Calculated properties

| Crystal | Symmetry | Case | Functional | Remark | Result |
|---|---|---|---|---|---|
| adsorbed Re cluster of size n = 3 on Mo(110) | - | most stable structure located, not reacted with the substrate | r2SCAN+rVV10 | this method missed its lab check | energy per atom to break the cluster up completely into isolated adatoms on the surface 0.21 eV; energy to remove one atom from the cluster as an isolated adatom 0.50 eV; energy per atom relative to the bulk metal 1.25 eV; binding energy per atom relative to free atoms (positive = bound) 6.71 eV |
| Si–Si bond scission by NH$_{2}$O⁻ in water for the silicon model cluster SiH$_{2}$F–SiH$_{3}$ | - | associative pathway, 3 additional explicit waters, etchant concentration 1 mol/L | ωB97M-V/C-PCM//B3LYP-D4 | this method missed its lab check | ΔG‡ of TS4 (H transfer) measured from the separated reactants at 25 °C -20.5 kJ mol⁻¹; ΔG of the product complex vs. separated reactants (25 °C) -155.1 kJ mol⁻¹ |
| reaction of the SiGe model cluster SiH$_{3}$-GeH$_{3}$ with OH⁻ and N(CH$_{3}$)$_{4}$⁺ in water that breaks the Si–Ge bond | - | associative mechanism, 3 additional explicit waters, preformed etchant complex at 1 mol/L | r2SCAN-D4/SMD//B3LYP-D4 | this method missed its lab check | free energy of the pre-reaction complex with respect to the isolated reactants at 25 °C 26.8 kJ mol⁻¹; free energy of the Si–O bond-forming transition state TS1 relative to the isolated reactants at 25 °C 47.4 kJ mol⁻¹; free energy of intermediate 1 (adduct) at 25 °C with respect to the separated reactants 18.5 kJ mol⁻¹; ΔG(IM2) relative to isolated reactants (bond cleaved, new group on central atom, T = 25 °C) 5.6 kJ mol⁻¹; TS3 free energy referenced to the free reactants (H transfer, 25 °C) 3.5 kJ mol⁻¹; ΔG of the product complex vs. separated reactants (25 °C) -60.7 kJ mol⁻¹ |
| amorphous Ga-Zn mixed oxide with a molar Ga-to-Zn ratio of 1:2 | - | Zn atom (bonded to 4 O at 1.90 to 2.08 Å), no defects, quench #3 | r2SCAN with semicore states | such values missed their lab check; a learned potential made the glass | nuclear quadrupole coupling constant C_Q of ⁶⁷Zn -22.6 MHz |
| [Rh(C$_{6}$H$_{5}$N$_{3}$)(H$_{2}$O)$_{5}$]³⁺(aq) | - | octahedral, singlet, ligand bound by 1 ring N, protonated at ring N; ligand, in any protonation state: benzotriazole | B3LYP-D4/C-PCM with 12 explicit outer waters | - | average distance from rhodium to the nitrogen donor in the ligand's ring 2.005 Å; average rhodium–water bond length 2.057 Å; number of H-bonds donated by the solute to the outer waters 11; H-bond count with outer waters (solute as acceptor) 3 |
| InGaZnO4 | P2/m | Tc on Ga's site, Ga and Zn ordered in rows, charge +1, spin 3/2, about Cs symmetry, nucleus: Ga with 4 O at 1.88 to 1.91 Å, 3.2 Å from the atom with the most spin | DD-PBE0 on HSE06 geometries | - | ⁶⁹Ga quadrupole coupling constant -10.3 MHz; ∫(ρ↑ − ρ↓) dV over the atom's Voronoi cell 0.009 electrons |
| w-AlN | - | C substituting for N, charge +4, Cs symmetry, local vibrational mode: the only one, mainly a stretch of N-C | RPBE at r2SCAN's lattice | - | harmonic vibrational frequency 1383 cm^-1 |
| V_O near the interface of orthorhombic Hf$_{0.5}$Zr$_{0.5}$O$_{2}$ with its (100) face on amorphous SiO$_{2}$ | - | in orthorhombic Hf$_{0.5}$Zr$_{0.5}$O$_{2}$, 3.0 Å from interface 1 | HISS | one site in one model; shallow levels aren't counted; a nearby site is lower; a lower state of another sort isn't counted | favored charge state at E$_{F}$ = E$_{V}$ of orthorhombic Hf$_{0.5}$Zr$_{0.5}$O$_{2}$ 2 e; stable charge state with the Fermi level at the CBM of orthorhombic Hf$_{0.5}$Zr$_{0.5}$O$_{2}$ -2 e |
| bismuth grain-boundary diffusion along the CSL Σ5 (310)[001] symmetric tilt boundary in face-centred cubic rhodium | - | - | DFT-PBEsol | the same calculation in r2SCAN missed its lab check | activation energy for diffusion along [001] (including any defect formation energy) 2.38 eV; activation energy for diffusion along [1$\bar{3}$0] (including any defect formation energy) 2.51 eV |
| reaction Ru(cymene)(tmm)* → Ru(CH2C(CH)CH2)(cymene)* + H* on Ru(0001) precovered with 3.8 NH per nm² | - | 1.59 nm² cell, cymene: p-cymene, tmm: trimethylenemethane | harmonic transition-state theory on rev-vdW-DF2 | this method missed its lab check on clean surfaces' barriers; may be too fast, as any rise to the separated fragments isn't counted | decadic logarithm of the forward rate coefficient in s⁻¹ at 200 °C 9.3; decadic logarithm of the forward rate coefficient in s⁻¹ at 300 °C 10.1; decadic logarithm of the forward rate coefficient in s⁻¹ at 400 °C 10.6 |
| clean monoclinic ZrO$_{2}$($\bar{1}$11) slab | - | surface Zr atom (bonded to 6 O, and to C of the adsorbate; 1.1 Å below the adsorbate-free surface's top heavy atom) beside intact adsorbed CO, adsorbed at an areal density of 0.75/nm² | r2SCAN ΔSCF on r2SCAN+rVV10 geometries | its lab check passed, but had no case like this; less sure for a transition metal in a compound | Zr 3d5/2 binding energy shift relative to the substrate peak 0.19 eV; initial-state term of ΔE$_{B}$(Zr 3d5/2) relative to the substrate line 0.14 eV; final-state component of the Zr 3d5/2 CLS (referenced to the substrate line) 0.05 eV |
| gas-phase ion-pair formation e⁻ + Se(NEtMe)2 → Se(NEtMe)⁻ + NEtMe⁺ (rearranged) + e⁻ | - | - | CCSD(T)//ωB97X-D3(BJ) | not checked against measurements | reaction threshold energy from thermochemistry at 0 K 5.55 eV |